First-principles data

When Ba₂Ag₂Cu₂Se₃S in #8 is calculated with BEEF-vdW, the average volume per atom is 25.0 Å^3/atom.